DFT results

compound & symmetry & case & theory & remark & result \\
\hline
AlGaN (Al fraction 0.6875)/AlN grown on Al$_{0.375}$Ga$_{0.625}$N(10$\bar{1}$0) & - & - & HSE06+SOC & this method failed a lab check: barrier for holes & valence band lineup (Al$_{0.6875}$Ga$_{0.3125}$N measured from AlN) 0.363 eV \\
Fm-3m RbBr(100) on Fm-3m BaTe(100), fit 2 & - & - & r2SCAN+rVV10 with HSE06 band edges & - & valence band lineup (RbBr measured from BaTe) -2.32 eV; conduction band lineup (RbBr measured from BaTe) 0.994 eV \\
tetragonal SrWO$_4$(001) with a fcc Cu(100) overlayer & - & - & r2SCAN+rVV10 & - & shortest nearest-neighbor distance across the interface 2.14 Å; dipole-induced potential shift at the interface 1.07 eV \\
2L-Ta$_2$Pd$_3$Te$_5$ & - & - & r2SCAN+rVV10 & - & normal stiffness 55.1 GPa/nm; interlayer shear stiffness 18.3 GPa/nm; gap between the layers' outermost nuclei 2.92 Å \\
orthorhombic Y$_4$C$_5$(010)/cubic BeSe(111)A contact, fit 2 & - & - & r2SCAN+rVV10 with HSE06 band edges & this method failed a lab check: a barrier's change between two metals on one substrate & Schottky barrier to the conduction band 1.07 eV; Schottky barrier to the valence band 2.27 eV \\
rhombohedral KLuS$_2$(0001) with a tetragonal BiOCl(001) overlayer & - & - & r2SCAN+rVV10 & - & interface separation energy 0.352 J/m^2; shortest nearest-neighbor distance across the interface 3.19 Å; dipole-induced potential shift at the interface 2.96 eV \\
P63/mmc VP(10-10) on P63mc AlN(10-10) & - & - & r2SCAN+rVV10 & - & shortest nearest-neighbor distance across the interface 1.78 Å; dipole-induced potential shift at the interface 1.08 eV \\
cubic RbH(100) with a cubic ScPt$_3$(100) overlayer & - & - & r2SCAN+rVV10 & this method failed a lab check: work of separation & interface separation energy 1.22 J/m^2 \\
rock-salt MgO(100) with a β-Mo$_2$N(001) overlayer, fit 2 & - & - & r2SCAN+rVV10 & - & shortest nearest-neighbor distance across the interface 2.48 Å; dipole-induced potential shift at the interface 1.30 eV \\
Rh(001)/BeO(11$\bar{2}$0) stack & - & - & r2SCAN+rVV10 & this method failed a lab check: a work of adhesion's change between two substrates & work of interfacial separation per unit area 1.03 J/m^2; work of adhesion (limited to the metal's work of cohesion) 1.03 J/m^2; equilibrium wetting angle θ$_{eq}$ 132 deg \\
V(110)/β-gallia-type Al$_2$O$_3$(100) stack & - & - & r2SCAN+rVV10 & - & interface spacing 2.27 Å \\
Ti$_5$Si$_3$ on a GaP(001) substrate & - & - & r2SCAN with HSE06 band edges & this method failed a lab check: a barrier's change between two contacts on one III–V crystal; this method failed a lab check: a barrier's change between two nitrides or other such compounds on Si or Ge & Schottky barrier to the conduction band 1.22 eV; Schottky barrier to the valence band 1.01 eV \\
tetragonal AlInP$_2$(100) [zincblende (110)] with a CaFe2O4-type SrY$_2$O$_4$(001) overlayer & - & - & r2SCAN+rVV10 & - & interface separation energy 1.10 J/m^2; shortest nearest-neighbor distance across the interface 1.76 Å; dipole-induced potential shift at the interface -1.51 eV \\
lutetium scandate (LuScO$_3$) & R3c, #161 & - & DD-RSH-CAM with spin-orbit coupling & - & calculated bandgap 7.6 eV \\
P-421c Pd4Se(001) on Fm-3m MgS(100) & - & - & r2SCAN+rVV10 & - & shortest nearest-neighbor distance across the interface 2.35 Å; dipole-induced potential shift at the interface 0.591 eV \\
hexagonal AlN(11$\bar{2}$0) with a cubic FeNi$_3$(110) overlayer & - & - & r2SCAN+rVV10 & this method failed a lab check: work of separation & interface separation energy 2.42 J/m^2 \\
B2 TiRe(110)/hexagonal AlN(11$\bar{2}$0) contact & - & - & r2SCAN+rVV10 with HSE06 band edges & this method failed a lab check: a barrier's change between two metals on one substrate & Schottky barrier to the conduction band 2.67 eV; Schottky barrier to the valence band 2.97 eV \\
PtTeSe on PtTe2 & - & - & HSE06 with r2SCAN's spin-orbit shift & unreliable, as it has next to no gap & calculated band gap of PtTe$_2$ 0.646 eV; calculated band gap of PtTeSe 1.13 eV \\
Ta$_5$Ga$_2$N & I4/mmm, #139 & (110) surface & DFT (r2SCAN) & - & surface energy 1.9 J/m^2 \\
Fm-3m CaF2(111) on I-42d AgAlS2(101) & - & - & r2SCAN+rVV10 & - & interface separation energy 0.836 J/m^2; shortest nearest-neighbor distance across the interface 1.74 Å; dipole-induced potential shift at the interface -1.95 eV \\
CaGeO3/CaTiO3 on CaTiO3(001) & - & - & a dielectric-dependent hybrid+SOC & this method failed a lab check: barrier for electrons & conduction band lineup (CaTiO$_3$ measured from CaGeO$_3$) 0.107 eV \\
cubic YH$_2$(110)/skutterudite CoSb$_3$(110) contact & - & - & r2SCAN+rVV10 with HSE06 band edges & this method failed a lab check: a barrier's change between two metals on one substrate & Schottky barrier to the conduction band 0.710 eV; Schottky barrier to the valence band 0.0840 eV \\
hexagonal NdGa$_2$(10$\bar{1}$1) with a fcc Cu(110) overlayer, fit 3 & - & - & r2SCAN+rVV10 & - & interface separation energy 2.46 J/m^2; shortest nearest-neighbor distance across the interface 2.33 Å; contact potential difference Φ(Cu) − Φ(NdGa$_2$) 0.604 eV \\
Im-3m Fe(110) on Pnma LaInO3(001), fit 2 & - & - & r2SCAN+rVV10 with HSE06 band edges & this method failed a lab check: a barrier's change between two metals on one substrate & Schottky barrier to the conduction band 0.608 eV; Schottky barrier to the valence band 3.74 eV \\